Computed values

Compound, Symmetry, Case, Theory, Remark, Result
AuCu3-type UPb3, Pm-3m, "neutral U monovacancy (VU), 32-atom host supercell, U-rich regime", DFT-HSE06, not the ground state; doubtful: it includes the strain energy of another functional's geometry, defect formation enthalpy ΔHf 2.7 eV
ScVF6, Fm-3m, "neutral Sc-on-vanadium antisite defect (Sc_V), 32-site supercell", DFT-HSE06, -, net spin magnetization integrated over the cell 6 μ_B; maximum site-projected spin moment 1.867 μ_B